DFT results

Crystal & Space group & System & Theory & ωp,intra [eV] \\
\hline
Sn5InSb6 & P3m1, trigonal & - & r2SCAN+rVV10, from the optical spectrum & 3.93 \\
InBi2O6 & P4_2/mnm, tetragonal & - & r2SCAN+rVV10, from the optical spectrum & 2.57 \\
ZrHfCaN3 & P3m1, trigonal & wavelength: 555, thickness: 200 & PBEsol, from the optical spectrum & 4.46 \\
Ti4AlSi2N8 & P6_3mc, hexagonal & - & r2SCAN, from the optical spectrum & 3.63 \\
Sn2Au2Li3 & P-4m2, tetragonal & - & r2SCAN, from the optical spectrum & 6.69 \\
Mo2U2C3 & C2/m, monoclinic & wavelength: 633, thickness: 10 & PBEsol, from the optical spectrum & 2.22 \\
Sc17Ti18N36 & I-4m2 & wavelength: 633, thickness: 10 & PBEsol, from the optical spectrum & 3.68 \\
Sc2Hg9Ge4F24 & P-1, triclinic & wavelength: 633, thickness: 10 & r2SCAN+D4, from the optical spectrum & 4.60 \\
Zr2MgN3 & Immm, orthorhombic & - & r2SCAN, from the optical spectrum & 5.05 \\
Mo6O3Br8 & Pm-3m & - & r2SCAN, from the optical spectrum & 1.18 \\
ZnSc6S4 & Cmcm & - & r2SCAN, from the optical spectrum & 2.54 \\
NiHo2Ge6 & Amm2, orthorhombic & - & r2SCAN, from the optical spectrum & 4.14 \\
Sn3Li8Na4Sb & Pm-3m, cubic & - & r2SCAN, from the optical spectrum & 3.75 \\
Sr3LaFe2Mo2O12 & P-4 & wavelength: 633, thickness: 10 & r2SCAN, from the optical spectrum & 1.69 \\
HfSc2LiO2N2 & R-3m, rhombohedral & - & r2SCAN+rVV10, from the optical spectrum & 3.93 \\
Cr3CsS3 & Fmmm, orthorhombic & - & r2SCAN, from the optical spectrum & 2.00 \\
K3C4S & P3m1, trigonal & - & r2SCAN+rVV10, from the optical spectrum & 2.51 \\
Si13C12N & R3, rhombohedral & - & r2SCAN, from the optical spectrum & 2.96 \\
MnY2Te7 & Cmcm, orthorhombic & - & r2SCAN+rVV10, from the optical spectrum & 5.34 \\
Zr6Al2MgN9 & R3m, rhombohedral & - & r2SCAN, from the optical spectrum & 4.70 \\
WKO3 & Pm-3m, cubic & - & r2SCAN, from the optical spectrum & 5.32 \\
Zn3In20SnO32 & P-43m & - & r2SCAN+rVV10, from the optical spectrum & 1.90 \\
K6AlO3 & C2/m & wavelength: 633, thickness: 10 & r2SCAN, from the optical spectrum & 1.84 \\
Ag4Cl & Cmcm, orthorhombic & - & r2SCAN, from the optical spectrum & 4.32 \\